Computed values

| formula | system | theory | remark | BE(Cl 2p3/2) relative to E_vac of the surface prior to adsorption (single-line experimental calibration) [eV] |
|---|---|---|---|---|
| amorphous HfO2 with 6.7 OH per nm² | Cl atom (bonded to Al, and to Hf of the surface) of intact adsorbed AlMeCl2, coverage 0.84 per nm² | HSE06 ΔSCF on r²SCAN+rVV10 geometries | its lab check passed, but had no case like this; one small patch, and a learned potential made the glass; partly dissociated, with a bond stretched by over 18% | 202.51 |
| clean amorphous Al₂O₃ surface | Cl atom (in ClH2Si; bonded to Si) of reacted SiH2Cl2 (split into ClH2Si (on O) and Cl (on Al)), θ = 0.90 nm⁻² | PBEsol ΔSCF on r²SCAN+rVV10 geometries | its lab check passed, but had no case like this; one small patch, and a learned potential made the glass; other products may be lower | 205.91 |